Computed values

## amorphous InGaZnO4 of low density (4.75 g/cm³), Zn atom (bonded to 5 O at 1.95 to 2.35 Å), defect-free, quenched sample 6
r2SCAN meta-GGA results
remark: such values missed their lab check; a learned potential made the glass
⁶⁷Zn NMR quadrupolar coupling parameter C_Q: -21.5 MHz
electric-field-gradient (EFG) asymmetry η: 0.43

## Ru (0001), bare, tricarbonyl(trimethylenemethane)ruthenium adsorbed on a full inhibitor layer of benzenethiol (bound by PhSH → C6H5* + S* + ½ H2; 1.9 per nm²), less one molecule per cell,, simulation cell cross-section 1.57 nm²
r2SCAN+rVV10 results
remark: not checked against measurements
adsorption energy for molecular (undissociated) adsorption, negative if favorable: -3.92 eV

## α-cristobalite SiO2 (101) with silanol number αOH = 4.9 nm⁻² (single silanols), Mg atom (bonded to 7 C, and to O of the surface) of intact adsorbed MgCp2, coverage 0.61 × 10¹⁴ cm⁻²
PBEsol ΔSCF on r2SCAN+rVV10 geometries results
remark: not checked against measurements; partly dissociated, with a bond stretched by over 18%
core-level Mg 2p3/2 binding-energy shift (relative to Mg bonded to 10 C in gaseous MgCp2): -0.29 eV

## monoclinic HfO2(-111) ALD starting surface with 2.3 terminal hydroxyls and 2.3 bridging hydroxyls (OH) per nm², reaction O-H* + SiPh(OMe)3 → O-SiPh(OMe)2* + MeOH (first ligand exchange), periodic surface cell, 1.31 nm²
r2SCAN+rVV10 results
remark: the saddle covers only a later part of the step
d(H–O) at the TS (bond formed): 1.26 Å
d(Si–O) at the TS (bond formed): 1.76 Å
d(O–H) at the TS (bond cleaved): 1.12 Å
d(Si–O) at the TS (bond cleaved): 3.03 Å
lower bound on the imaginary mode frequency at the first-order saddle point: 181 cm^-1

## Mo(C6H6)2(a) → Mo(C6H6)(a) + C6H6(a) on hydrogen-precovered molybdenum (110) at 4.6 H nm⁻², cell cross-section 1.75 nm^2
optB88-vdW//rev-vdW-DF2 results
remark: the same calculation in rev-vdW-DF2 missed its lab check on clean surfaces' barriers; a lower path, on which other bonds change too, may exist; the path may rise further; any barrier to entering the layer is left out; only an estimate, as no saddle converged
ETS relative to the gas-phase reactant: -0.68 eV

## adlayer of IrCp on Ir(211), cell cross-section 1.09 nm^2
rev-vdW-DF2 results
remark: not checked against measurements; at best metastable in rev-vdW-DF2; a forced packing, past saturation
mean energy of formation per adsorbate from Ir(s), CH4(g) and H2(g) at 4.6 per nm²: 5.33 eV

## H-covered Si(001)-2×1, band of the antisymmetric B-H stretch of BH2 bonded to two Si (one mode per cell) at the reacting site after the step BH3(g) + H* → BH2* + H2(g) (at a surface Si atom), 2.4 nm² cell
DFT (PBEsol) results
remark: not checked against measurements; the product may have lower forms; rough, from few k-points
IR band intensity per simulation cell (sum over both field directions parallel to the surface): 55 km/mol

## Ge(100)-(2×1), with one F on each dimer atom, etch step (*Ge)GeF3 + HF(g) → *GeH + GeF4(g) (HF breaking the last Ge-Ge back bond; once the site has reacted with 2 F2), 1.28 nm² cell
transition-state theory on HSE06-D3(BJ)//r2SCAN+rVV10 results
remark: r2SCAN+rVV10 missed its lab check on barriers; a higher saddle may lie on the way
common logarithm of the rate in s⁻¹ per empty site for crossing the barrier from the gas at 1 Torr and 25 °C: -22.8
common logarithm of the rate in s⁻¹ per empty site for crossing the barrier from the gas at 1 Torr and 250 °C: -11.8
common logarithm of the rate in s⁻¹ per empty site for crossing the barrier from the gas at 1 Torr and 600 °C: -5.9
log10 of the rate constant in s⁻¹ for reaction from the adsorbed state at 25 °C: -20.8
log10 of the rate constant in s⁻¹ for reaction from the adsorbed state at 250 °C: -6.4
log10 of the rate constant in s⁻¹ for reaction from the adsorbed state at 600 °C: 1.2